Computed values

compound & symmetry & experiment & method & formation energy [eV per atom] \\
\hline
Ni$_7$Pt$_2$B$_8$ & C2/m & - & DFT-r2SCAN & -0.22 \\
K2PaF7 & C2/c & - & r2SCAN+rVV10 & -3.80 \\
NaLi3B4C4 & P-3m1 & - & HSE06+D3 & -0.40 \\
rock-salt hafnium nitride & - & formation enthalpy -373.6 kJ/mol (cubic, 298 K) & r2SCAN+rVV10 & -1.97 \\
RbLi11TaSb3S16 & P-1 & - & DFT-PBEsol & -0.92 \\
La$_8$Mo$_8$O$_{35}$ & P$\bar{1}$ & - & r2SCAN+U & -2.77 \\
CdS & Cmmm & CdS (ZnS type): formation enthalpy -162 kJ/mol & DFT-r2SCAN & -0.68 \\
Nb$_2$CuZn$_2$Al & C2/m & - & DFT-PBEsol & -0.25 \\
CsZr$_3$N$_4$ & P6$_3$/mmc & - & r2SCAN+rVV10 & -1.62 \\
FeSi & P6/mmm & FeSi (P213): formation enthalpy -19 kcal/mol (298 K) & DFT-r2SCAN & -0.15 \\
Ti16NiPt16Ge16 & I-43m & - & DFT-r2SCAN & -0.93 \\
Hf$_3$GeSi$_2$O$_{12}$ & C2/c & - & DFT-r2SCAN & -3.19 \\